{"formula": "a-InGaZnO4 (low density, 5.53 g/cc)", "case": "O atom (neighbours Ga at 1.85 Å (which has 4 O), Ga at 1.86 Å (3 O), In at 2.22 Å (5 O); 3.1 Å from the defect) at an O vacancy (charge +1; the missing O was bonded to 2 In and 1 Ga; nearest metals Ga at 1.8 Å, In at 2.4 Å, In at 3.0 Å, Zn at 3.1 Å and In at 3.4 Å)", "xc": "r²SCAN", "remark": "a learned potential made the glass; it may ionize in a larger cell; this form is never the stable one in HSE06", "s-orbital spin population in the atom's PAW sphere [electrons]": 0.008, "α minus β p-electron population in the atom's PAW sphere [electrons]": 0.029}
{"formula": "sixth intermediate in the aqueous cleavage of the Si-O bond of SiF3-OSi(NH2)3 (a cluster model of silicon oxynitride) by HF2⁻", "case": "3 further explicit waters, etchant at 1 mol/L, associative path; at this point: adduct", "xc": "B3LYP-D4/C-PCM", "Si(central)–O(leaving) bond length [angstrom]": 1.893}